O4V2Zn (I41/amd, tetragonal), Pb incorporated on the vanadium sublattice, 1/8 substitution by LDA (remark: doubtful: the cells may be in different spin or electronic states, so their differences needn't come from the stated change) → M_tot per cell 3.503 μB
2H-MoS2 (P63/mmc), Co substituting for Mo, 1 in 8 by rVV10 (remark: doubtful: the moment doesn't fit the electron count, so bands are partly filled on this k-mesh) → M_tot per cell 2.16 μB, highest spin magnetic moment among all atomic sites 1.365 μB
epsilon-vanadium oxyphosphate (Cc, monoclinic), Ge incorporated on the P sublattice, 1/4 substitution by mTASK → M_tot per cell 1 μB, highest spin magnetic moment among all atomic sites 0.347 μB
iron thioindate (FeIn2S4) (I-42m, tetragonal), neutral native S interstitial, supercell size: 35 atoms by r2SCAN+rVV10 → M_tot per cell 20 μB, highest spin magnetic moment among all atomic sites 3.378 μB